Calculated properties

SiH2I2/α-cristobalite SiO2(101) with 4.9 F nm⁻², molecular adsorption, coverage 0.61 nm⁻² by r²SCAN+rVV10 (remark: not checked against measurements) → adsorption energy E_ads (negative = exothermic) -0.46 eV
Si–O bond cleavage in Si(OH)3-OSiH3 (a cluster model of SiO2) by H3PO4 in aqueous solution, plus 4 explicit H2O, etchant conc. 1 M, proceeding associatively by ωB97M-V/SMD//B3LYP-D4 (remark: this method missed its lab check) → free energy of activation ΔG_act (25 °C, max. rise from reactants or any prior minimum) 72.1 kJ mol⁻¹, per-bond log10 TST rate (rate in s⁻¹) for 1 M etchant at T = 25 °C 0.2, common logarithm of the per-bond second-order rate constant k2 in L mol⁻¹ s⁻¹ (Eyring theory, 25 °C, infinite dilution) 0.2
Cl/Si0.5Ge0.5(100)-(2×1) with two Cl per dimer, one on each atom, C atom (bonded to H and 2 C; one of 5 alike) of intact adsorbed aniline, surface coverage 0.82 nm⁻² by r²SCAN on r²SCAN+rVV10 geometries (remark: one random arrangement of the alloy) → ground-state Bader charge of C 0.04 e, Q_Bader of C (final state, incl. core-hole charge) -1.22 e, adsorbate's uptake of Bader electrons in response to core ionisation (overstates the charge transfer) 0.13, CLS_max − CLS_min for C 1s over like atoms (initial state) 0.18 eV
SiH4 adsorbed on Mo(321) precovered with 10.8 F per nm², 1.11 nm² cell by rev-vdW-DF2 (remark: the layer rearranges into a higher form than its reference, and a lower one may exist; an adsorbed state may be short-lived; it may split as it lands) → net charge of the adsorbed species by Bader analysis -0.46 e, adsorption-induced work function change 0.19 eV, maximum harmonic vibrational wavenumber of the adsorbate 2182 cm^-1
gaseous SiCpH3, name: (cyclopentadienyl)silane by binary-encounter-Bethe (BEB) theory on Hartree-Fock orbitals with an ωB97M-V threshold (remark: this method missed its lab check) → peak electron-impact total ionization cross section (TICS) 15.0 Å²
Ru (space group P63/mmc), Ta randomly substituted for Ru, concentration of 6.2 per 100 host sites, no thermal vibrations, isotropic average by LDA + Kubo-Greenwood on PBEsol geometries → residual electrical resistivity 17.9 uOhm cm, concentration-normalised residual resistivity of the defects 2.9 μΩ cm per % of sites
H_i defect in amorphous In-Ta oxide, cation ratio In:Ta = 5:1 by HSE06 (relaxed in HSE06) (remark: a learned potential made the glass; probably too shallow; leaves out levels buried in the valence band) → σ(occupied KS H level) over sites, q = -1 0.21 eV
zinc-blende GaP (space group F-43m), Cd on Ga's site next to a vacancy of Ga, charge -2 by DFT-r2SCAN (remark: such values missed their lab check, which had only other elements; one k-point can split like atoms by about 0.3 eV) → mean initial-state Ga 2p binding energy shift of 2 atoms at 4.2 Å from the defect centre, relative to the pristine crystal -0.77 eV, P 2p binding energy shift relative to defect-free bulk in the initial-state approximation (single atom 4.2 Å from the defect centre) -0.71 eV, mean initial-state Ga 2p binding energy shift of 2 atoms at 4.9 Å from the defect centre, relative to the pristine crystal -0.77 eV, Ga 2p binding energy shift relative to defect-free bulk in the initial-state approximation (single atom 5.3 Å from the defect centre) 0.30 eV
reaction MoCl5* + Si* -> MoCl4* + SiCl* on silicon-terminated Mo3Si(110) precovered with 8.9 Si/nm², surface cell area 1.35 nm² by harmonic transition-state theory on rev-vdW-DF2 (remark: this method missed its lab check on clean surfaces' barriers; it may split as it lands; may be too fast, as any rise to the separated fragments isn't counted) → log10 of the forward rate constant in site⁻¹ s⁻¹ at 200 °C and unit coverages 5.4, log10 of the forward rate constant in site⁻¹ s⁻¹ at 300 °C and unit coverages 6.7, log10 of the forward rate constant in site⁻¹ s⁻¹ at 400 °C and unit coverages 7.7
amorphous InGaZnO4 (cooled at 270 K/ps), O atom (neighbours Zn at 2.03 Å (which has 5 O), In at 2.09 Å (4 O), Zn at 2.20 Å (5 O), In at 2.21 Å (6 O); 3.37 Å from the defect) at an O vacancy holding one H (charge 0; as H on metal; the missing O was bonded to 1 In, 1 Ga and 2 Zn; nearest metals Ga at 1.8 Å, Zn at 1.9 Å, Zn at 2.2 Å, In at 2.4 Å and Zn at 3.4 Å) by LAK on r²SCAN geometries (remark: a learned potential made the glass; it may ionize in a larger cell; this form is never the stable one in HSE06) → atomic s spin population ρs in the PAW sphere 0.004 electrons, p-orbital spin population in the atom's PAW sphere 0.048 electrons
hydroxylated anatase TiO2(001), with 4.7 terminal OH per nm², Ti atom (in I3Ti; bonded to 3 I, and to 2 O of the surface) of the adsorbed product of the step O-H* + TiI4 → O-TiI3* + HI, coverage 0.78 per nm² by r²SCAN ΔSCF on r²SCAN+rVV10 geometries (remark: its lab check passed, but had no case like this; the real surface's full reconstruction is left out; its calibration, in a metal, may not carry over; the product may have lower forms; less sure for a transition metal in a compound) → EB(Ti 2p3/2) (adsorbate-free surface E_vac = 0, calibrated to one experimental line) 462.35 eV
Ti(N(CH3)2)2Cl2 adsorbed on Al-terminated γ-TiAl(110) precovered with 3.7 CH3CH(CH2)CH3 per nm², surface cell area 1.37 nm² by RPBE//rev-vdW-DF2 (remark: may include a further rebuilding of the surface; a rough estimate, and no saddle; the path's top lies elsewhere) → energy required to push the molecule through the adsorbed layer, relative to the gas 5.23 eV
AlF3, F primary knock-on atom (PKA), α-AlF3 structure, PKA bonded to 2 Al, 176-atom cell, T = 0 K, PKA direction [-0.58 -0.37 0.94 1], 82° off the closest bond direction, path passing 0.9 Å from the F atom 2.8 Å downstream, one run with E_PKA = 18.8 eV by r²SCAN molecular dynamics → potential energy relative to the perfect crystal at 340.91 fs 8.46 eV
monoclinic Ga2O3, Ba_{Ga}, Ga tetrahedral site, q = -1, defect density 1e20 cm⁻³, without phonon–carrier scattering by r²SCAN + T-matrix and Boltzmann transport (remark: this method missed its lab check on dopants that give free carriers; the longest shear waves are probably too slow) → average mass-only phonon-defect scattering rate at 1 THz 0.083 ns⁻¹
OH/H-terminated Si(100)-(2×1) (one of each per dimer, all OH on the same side of the dimer row), Si atom (in Cl4Si2; bonded to Cl and Si, and to 2 O of the surface) of the adsorbed product of the step O-H* + O-Si(SiCl3)Cl2* → (O)2Si(SiCl3)Cl* + HCl (earlier: Si2Cl6 binds at O-H and loses Cl as HCl; SiCl3 = trichlorosilyl), surface coverage 0.85 nm⁻² by HSE06 ΔSCF on r²SCAN+rVV10 geometries (remark: its lab check passed, but had no case like this; the surface is metastable, as it has a lower form; the product may have lower forms) → EB(Si 2p3/2) (adsorbate-free surface E_vac = 0, calibrated to one experimental line) 106.91 eV, EB(Si 2p3/2) − EB(substrate Si 2p3/2) 3.23 eV
GaN (space group P63mc), Ni interstitial at a threading edge dislocation, Burgers vector 1/3⟨11-20⟩, line along [0001], glide plane (1-100), core structure: 5/7 ring, one defect per 10.4 Å of line by HSE06 on r²SCAN geometries (remark: the same calculation in r2SCAN missed its lab check in Si; relaxed with another moment than in these methods) → binding energy of the defect to the dislocation, positive for attraction, Fermi level 51% of the way from VBM to CBM, charge state 0 at the core vs +1 in the bulk 3.85 eV